DFT results

[HSE06-D3(BJ)//r2SCAN+rVV10] amorphous SiO2 with 4.1 F per nm², etch step (*O)SiF3 + FNO(g) → *ONO + SiF4(g) (FNO breaking the last Si-O back bond; once the site has reacted with 2 HF), at the Si that starts bonded to F at 1.56, F at 1.57, F at 1.57 and O at 1.60 Å, whose 1.60 Å bond breaks, 1.45 nm² cell (remark: not checked against measurements; a better way to the gas may need less; one patch of a glass that a learned potential made; one site of one small amorphous model; the surface is metastable, as it has a lower form): E_des of the gaseous product = 0.09 eV
[ωB97M-V//r2SCAN+rVV10] zinc-blende-structure ZnS(110), clean, etch step SF4(g) → F (on 1 Zn) + SF3 (on 1 S and 1 Zn) (SF4 breaking its S-F bond), 1.22 nm² cell (remark: not checked against measurements): ΔE_ads before reaction (negative if bound) = -0.60 eV, ΔE from the separated reactants to the product = 0.02 eV
[RPBE//rev-vdW-DF2] reaction Ru(EtCp)2* + H* → Ru(EtCp)* + EtCpH* on Al/Ru-terminated RuAl(110), EtCpH: 1-ethylcyclopentadiene (remark: the path may rise further; only an estimate, as no saddle converged): activation barrier from reactants adsorbed at infinite separation = 2.50 eV
[r2SCAN+rVV10] clean Rh(111), band of the symmetric N-C stretch of CH3 bonded to N (one mode per cell) at the reacting site after the step SiMe3(NMe2) → SiMe3* + NMe2*, 1.0 nm² cell (remark: not checked against measurements; the product may have lower forms): surface-normal component of the infrared intensity per cell = 4.0 km/mol